Computed values

At the r2SCAN+rVV10 level, AgAlTe2 in Pmn21 shows a dE_g/dP of 68.1 meV/GPa, a calculated bandgap volume deformation potential α<sub>V</sub> of -3.03 eV, a calculated volume deformation potential of the minimum direct band gap of -3.07 eV and an incompressibility K of 44.5 GPa.